r2SCAN+rVV10 gives one Na atom on free-standing monolayer h-BN with a Stone-Wales defect (where it lands from below) (remark: the atom heals the defect) a net Bader charge of Na of 0.11 e, a Hirshfeld spin moment of Na of 0.83 μB, a M_tot of 1 μB, a nearest-neighbor Na–N distance of 3.63 Å and a nearest-neighbor Na–B distance of 3.88 Å.
r2SCAN gives Na replacing Si in nickel monosilicide (NiSi) in Pnma a Na Bader charge of 0.75 e, a magnetic moment on the Na atom of 0.0 μB, a V_rel of 5.8 Å³, a shortest Na-Ni interatomic distance of 2.46 Å and a shortest Na-Si interatomic distance of 2.76 Å.
r2SCAN gives Na diffusing interstitially in hafnium nitride (HfN) in Fm3̄m a Bader charge of Na in the lowest-energy configuration of 0.73 e, a magnetic moment of the sodium atom in the minimum-energy configuration of 0.0 μB, a relaxation volume in the lowest-energy state of 16.6 Å³, a minimum Na-N distance in the ground state of 2.05 Å and a minimum Na-Hf distance in the ground state of 2.31 Å.
r2SCAN gives Na replacing Si in molybdenum disilicide (MoSi₂) in I4/mmm a Na Bader charge of 0.72 e, a magnetic moment on the Na atom of 0.0 μB, a V_rel of 6.5 Å³, a shortest Na-Si interatomic distance of 2.60 Å and a shortest Na-Mo interatomic distance of 2.72 Å.